First-principles data

InGa₂B₂P₅ (space group I-4m2)
functional: PET-OMAD-S (machine-learned potential)
mean atomic volume: 17.2 A^3/atom

GeSb2Se4 (space group I-4m2), at 1 GPa
functional: PBEsol
mean atomic volume: 25.0 A^3/atom

Sn2S3Se (space group P3m1), at 1 GPa
functional: r²SCAN+D3(BJ)
mean atomic volume: 22.9 A^3/atom

ordered Cs₀.₅K₀.₅Os₂O₆ (space group I-4m2)
functional: r²SCAN
mean atomic volume: 14.3 A^3/atom